## YAlSbAsO8 [I-4m2]
GGA-PBEsol results
computed band gap: 1.61 eV

## InSbS<sub>3</sub> [Pmn2<sub>1</sub>, No. 31]
DSH results
computed band gap: 1.56 eV

## 21R-SiC [R3m], +2.4% uniaxial strain along [1-100]
HSE results
computed band gap: 2.56 eV
observed: unstrained SiC (21R, R3m): band gap = 2.86 eV (4.2 K, indirect, exciton gap (exciton binding energy not added))

## HPbSeCl [C2/m, No. 12]
r2SCAN+rVV10 results
computed band gap: 2.06 eV

## spinel nickel orthogermanate, at 16 GPa
HSE results
computed band gap: 4.09 eV

## Cs<sub>2</sub>TiBr<sub>5</sub>I [I4mm, No. 107], -1% biaxial strain in the (110) plane
r2SCAN+rVV10 results
computed band gap: 1.25 eV

## CaSnAs2O8 [C2/m], on the lattice of CaSnP2O8
HSE results
computed band gap: 4.71 eV

## W<sub>3</sub>Mn [Cmmm, No. 65]
LDA results
computed band gap: 0.00 eV

## Pd<sub>7</sub>Tl [I4/mmm, No. 139]
HSE results
computed band gap: 0.00 eV

## In<sub>4</sub>AsSb<sub>3</sub> [Pmm2, No. 25]
HSE results
computed band gap: 0.21 eV

## AsSO<sub>3</sub>F [P2<sub>1</sub>/m, No. 11]
HSE results
computed band gap: 5.46 eV

## BaPd<sub>2</sub>Au<sub>4</sub> [I4/mmm, No. 139]
WC results
computed band gap: 0.00 eV

## Hf<sub>2</sub>VS<sub>2</sub>Se<sub>3</sub>Te [Cm, No. 8]
rVV10 results
computed band gap: 0.00 eV

## RhCu<sub>2</sub>Al<sub>4</sub> [Cmmm, No. 65]
HSE12s+SOC results
computed band gap: 0.00 eV

## MgZn<sub>2</sub>S<sub>3</sub> [P3m1, No. 156], +0.5% biaxial strain in the (0001) plane
DD-r2SCANH results
computed band gap: 4.14 eV

## Ni<sub>5</sub>SbTe<sub>2</sub> [I4/mmm, No. 139], at 4 GPa
HSE results
computed band gap: 0.00 eV

## BeCu<sub>2</sub>SiS<sub>4</sub> [I-42m, No. 121], +3% biaxial strain in the (100) plane, other dimensions held
r²SCAN results
computed band gap: 1.74 eV

## AlSnCu [Ima2]
LDA (VWN) results
computed band gap: 0.00 eV

## NaGaGeSeS3 [P1]
HSE results
computed band gap: 3.73 eV

## MoWN<sub>2</sub> [P-6m2, No. 187]
HSE results
computed band gap: 0.00 eV

## CsB<sub>2</sub>NbO<sub>6</sub> [R-3m, No. 166]
HSE results
computed band gap: 3.76 eV

## Ga<sub>4</sub>CO<sub>4</sub> [Cmc2<sub>1</sub>, No. 36]
HISS results
computed band gap: 4.99 eV

## alpha-dimagnesium tricarbide, +2.25% shear strain between [001] and [010]
rSCAN results
computed band gap: 1.99 eV

## GaBNP [P3m1, No. 156], -3% biaxial strain in the (10-10) plane
TASK results
computed band gap: 0.97 eV

## MgZrIrNi [F-43m, No. 216]
HSE results
computed band gap: 0.00 eV

## CdHgZn<sub>2</sub>Te<sub>4</sub> [P-42m, No. 111]
HSE results
computed band gap: 1.27 eV

## chalcopyrite AgInSe2 [I-42d]
MS-PBEl results
computed band gap: 0.16 eV
observed: band gap = 1.2 eV (chalcopyrite, direct)

## Ca2AuBi [Fm-3m], -2.25% biaxial strain in the (001) plane, other dimensions held
WC results
computed band gap: 0.00 eV

## Nb<sub>5</sub>W<sub>2</sub> [R-3m, No. 166]
HSE results
computed band gap: 0.00 eV

## AgCuMgSnTe<sub>4</sub> [I-4, No. 82], -1% uniaxial strain along [001]
B3PW91 results
computed band gap: 1.14 eV

## MgLaSn [P4/nmm, No. 129]
r2SCAN-L results
computed band gap: 0.00 eV

## Ag<sub>4</sub>Zn<sub>2</sub>Si<sub>2</sub>Se<sub>3</sub>S<sub>5</sub> [P1, No. 1]
rev-vdW-DF2 results
computed band gap: 0.94 eV